1. Ba1 C1 O3 [R3m]: GGA-PBE calculated bandgap energy 4.4 eV
2. Al1 As4 Ga1 In2 [Cm]: GGA-PBEsol θD^el 285.9 K